| Crystal | Space group | Case | Method | Remark | Result | lab value |
|---|---|---|---|---|---|---|
| Ba₂V₂O₇ (barium pyrovanadate) | P1̄ | (001) surface | DFT (r2SCAN) | - | γ_surf 0.44 J/m² | - |
| Sc2V3Si4 | P21/c | - | DFT (r2SCAN) | - | V/N 14.8 Å³/atom | - |
| Ta6Co7 | R-3m | - | r2SCAN+rVV10 | - | mass density 14.34 g cm⁻³; energy above the lowest-energy combination of other phases 55 meV per atom; cohesion energy 6.67 eV per atom; total density of states (TDOS) at E_F 0.82 per eV per atom | - |
| LiCa3Ni | P21/m | - | DFT (r2SCAN) | - | shear modulus μ 9 GPa; elastic modulus (E) 24 GPa | - |
| MgTeO₄ | P2₁/c | - | MPB, on r2SCAN with the gap of HSE06 | - | lower wavelength bound of a waveguide's anomalous-dispersion regime 618 nm | - |
| Sr₃Nb₂O₈ | R3̄m | - | hybrid DFT (HSE06) | - | calculated lowest direct bandgap 5.89 eV | - |
| Ho₃FeO₆ | R3̄ | - | DFT (r2SCAN) | 4f levels left out | calculated bandgap 1.92 eV | - |
| YRu₃B₂(213̄1) | P6/mmm | - | DFT (PBEsol) | - | work function Φ 4.14 eV | - |
| Cd3AlO4 | I-42m | - | DFT (r2SCAN) | - | ρ_ph(300 K) along the best-conducting direction (r2SCAN, SOC-corrected where applicable) 39.14 μΩ·cm | - |
| Fe₆CoAl | P4/mmm | - | DFT (r2SCAN) | - | largest local moment 2.81 μB; net magnetization 2.15 T; unsigned degree of spin polarisation at E_F 22 %; energetic preference for ferromagnetism over the lowest-lying alternative ordering 202 meV per magnetic atom | - |
| γ-MgH2 | Pbcn | - | r2SCAN+rVV10 | - | mass density 1.48 g cm⁻³; energy above the lowest-energy combination of other phases -273 meV per atom; cohesion energy 2.44 eV per atom | MgH2 (P42/mnm): density 1.45 g/cm³, cohesive energy 2.27 eV per atom |
| Nb₄GaC₂ | P6₃/mmc | - | DFT (r2SCAN) | - | V/N 14.3 Å³/atom | - |